We ran r2SCAN meta-GGA on a sheet of monoclinic Pb2CdO2I2 (space group C2/m, no. 12) (2 layers) and found that its hole eff. mass (directional harmonic avg.) is 1.103 m0.
We ran MS1 on K4AgAuBr10 (space group P4mm) and found that its hole eff. mass (directional harmonic avg.) is 0.421 m0 and its alloy formation enthalpy from the I4mm parent compounds K2AgBr5 and K2AuBr5 is -0.813 meV atom⁻¹.
When a sheet of orthorhombic MgSn2O3 (space group Pmmn, no. 59) (2 layers) is calculated with r²SCAN+D3(BJ), the hole eff. mass (directional harmonic avg.) is 0.667 m0.
We ran TASK on CsRb2Na15As6 (space group P31m) and found that its hole eff. mass (directional harmonic avg.) is 0.978 m0 and its median optical excitation energy is 4.761 eV.